Computed values

When NiNaO2 in Pmmn, No. 59 is calculated with r2SCAN+U, the minimum zone-centre optical phonon frequency over the two magnetic orderings is -69 cm⁻¹.
When CuCoLi4N2 in P6/mmm, No. 191 is calculated with r2SCAN+rVV10, the minimum zone-centre optical phonon frequency over the two magnetic orderings is -140 cm⁻¹.
We ran r2SCAN+U on NiRb2F5 in P4/mmm, No. 123 and found that its minimum zone-centre optical phonon frequency over the two magnetic orderings is 73 cm⁻¹ and its zone-center phonon frequency shift due to spin-phonon coupling is 38 cm⁻¹.
We ran r2SCAN+U on NiCaF5 in C2/c, No. 15 and found that its minimum zone-centre optical phonon frequency over the two magnetic orderings is -28 cm⁻¹.
When YBiFe6B8O24 in P2, No. 3 is calculated with r2SCAN+U, the minimum zone-centre optical phonon frequency over the two magnetic orderings is 48 cm⁻¹ and the zone-center phonon frequency shift due to spin-phonon coupling is 6 cm⁻¹.